Computed values

Formula  Space group  Method  Remark  Result
ditellurium pentoxide (Te$_2$O$_5$)  P2$_1$  HSE06  -  theoretical min. direct gap 3.36 eV; theoretical E$_g$^SOC 3.16 eV; theoretical minimum vertical band gap in the presence of SOC 3.36 eV
ZrW$_3$Fe$_8$  P3m1  r²SCAN  -  bulk modulus B$_0$ 186 GPa
YCu$_3$  Pmmn  r²SCAN  -  Y 4d projected DOS at the Fermi level (states/eV per Y atom) 1.16; Cu 3d projected DOS at the Fermi level (states/eV per Cu atom) 0.12
SrCa$_2$Pd$_6$PtB$_2$  R$\bar{3}$m  r²SCAN  -  imaginary dielectric function ε$_2$ (interband only) at 0.5 eV 50; imaginary dielectric function ε$_2$ (interband only) at 0.75 eV 53; imaginary dielectric function ε$_2$ (interband only) at 1 eV 38; imaginary dielectric function ε$_2$ (interband only) at 1.25 eV 44; imaginary dielectric function ε$_2$ (interband only) at 1.5 eV 25; imaginary dielectric function ε$_2$ (interband only) at 2 eV 17
Mg$_3$Fe$_2$O$_5$  P$\bar{1}$  r²SCAN+U  -  iron 3d occupation number per atom 6.2; occupied Fe 3d band center relative to the valence band maximum -3.64 eV; oxygen 2p occupation number per atom 5.4; occupied O 2p band center relative to the valence band maximum -4.22 eV
KTlMnBr$_4$  P2$_1$/m  r²SCAN+U+rVV10  -  electron effective mass m* 1.10 m₀
CsAg2VO4  I-42m  r²SCAN shifted to the HSE06 gap  -  ordinary refractive index at 589 nm 2.12; real part of the refractive index for E ∥ c at 589 nm 2.14
C$_5$H$_{10}$BrN$_3$O  P$\bar{1}$  r²SCAN+rVV10 shifted to the HSE06 gap  -  long-wavelength limit of the optical refractive index n$_∞$ 1.77; high-frequency dielectric constant 3.13; refractive index at 589 nm 1.83; long-wavelength birefringence 0.363; Δn(589 nm) 0.445; V$_d$ 16
TmNiGa$_4$  Cmcm  r²SCAN  metallic, and in good metals electrons carry most of the heat  bulk/shear modulus ratio 1.92; v$_l$ 4.50 km/s; transverse sound velocity 2.50 km/s; mean acoustic wave velocity 2.78 km/s; θ$_{Debye}$ 326 K; κ$_{ph}$,min 0.82 W/mK
Pd$_5$Ag$_2$Au$_5$  C2/m  r²SCAN  -  average partial charge on palladium by Bader partitioning 0.01 e; average partial charge on silver by Bader partitioning 0.23 e; average partial charge on gold by Bader partitioning -0.11 e
K$_3$Pb$_2$TaS$_6$  C2/m  r²SCAN with spin–orbit coupling  -  r2SCAN gap with SOC 1.27 eV
Ti6RhTe2  P-62m  r²SCAN  -  reflectance (λ = 450 nm) 52 %; reflectance (λ = 550 nm) 52 %; reflectance (λ = 633 nm) 59 %; reflectance (λ = 650 nm) 60 %